First-principles data

r²SCAN+rVV10 gives a free-standing (001) film of 2 cation layers cut from polar orthorhombic (Pca21) ZrO2 (polar axis c, 1×2 cell, with 1 × (O²⁻ added on the positive face and O²⁻ taken off on the negative face) per 53 Å² cell, faces named by its polarization as cut) (remark: not checked against measurements; the film left that phase as it relaxed, and what it became depends on the search) a cation interlayer distance d_1,2, counted from the positive polar face of 2.281 Å.